| crystal | space group | theory | magnetic moment [μ_B/atom] |
|---|---|---|---|
| cesium hexafluoroplatinate(IV) | #164 | DFT-PBE | 0.00 |
| WGeP | #12 | DFT-r2SCAN | 0.00 |